Computed values

| formula | system | functional | remark | core-level Cu 2p3/2 binding energy (from the Fermi level, calibrated to one measured line) [eV] | core-level Cu 2p3/2 binding-energy shift (relative to the substrate's own line) [eV] |
|---|---|---|---|---|---|
| clean Cu(100) surface | surface Cu atom (bonded to 8 Cu, and to Cl of the adsorbate; 0.1 Å above the adsorbate-free surface's top heavy atom; one of 6 alike) beside reacted SiCl4 (split into Cl3Si (on Cu) and Cl (on Cu)), adsorption density 0.99 nm⁻² | PBEsol ΔSCF on r²SCAN+rVV10 geometries | its lab check passed, but had no case like this; other products may be lower | 932.49 | -0.32 |